First-principles data

A15 AuTa3 in No. 223 by PET-MAD-S 1.6 (machine-learned potential) -> formation energy -0.04 eV/atom
NiCo2Mn in No. 119 by LDA -> magneto-crystalline anisotropy energy (MAE) per volume (positive values favour an easy axis) -0.105 MJ/m³, orbital magnetic moment μ_L of the most magnetic species 0.026 Bohr magnetons, Poisson's ratio (Hill) 0.266, polycrystalline longitudinal sound velocity 6.925 km/s, isotropic aggregate V_S 3.909 km/s, Debye temperature from elastic constants 602.4 K
MoBr3 in No. 221 by r2SCAN (remark: not the ground state; doubtful) -> spin polarization near E_F 100 %
CuPd5 in No. 189 by EAM (force field) -> Voigt–Reuss–Hill shear modulus 48.74 GPa, E_Hill 134.3 GPa, second-order elastic constant C11 266.9 GPa, second-order elastic constant C12 166.2 GPa, second-order elastic constant C13 126.6 GPa, second-order elastic constant C33 279.1 GPa